Computed values

[HSEsol] SrLi6F8 in R-3: calculated Eg (direct) = 9.662 eV